Calculated properties

Co$_2$AgSn$_4$ [#166] by HSE06 hybrid DFT → calculated band gap 0.00 eV
Ta$_2$Nb$_2$Ru$_5$Co [#8] by rev-vdW-DF2 → calculated band gap 0.00 eV